Computed values

crystal; case; theory; remark; A_iso(⁴⁷Ti) [MHz]; dipolar hyperfine constant T for ⁴⁷Ti (A∥ = a_iso + 2T) [MHz]; ⁴⁷Ti quadrupolar coupling constant [MHz]; net unpaired spin inside the atomic Voronoi polyhedron [electrons]
rutile O2Ti; V_Ti–V_O center, charge -1, spin 1/2, about C1 symmetry, nucleus: Ti with 6 O at 1.84 to 2.15 Å, 3.23 Å from the atom with the most spin; PBEsol on HSE06 geometries; this charge is never the stable one; 0.99; -0.13; -11.5; -0.001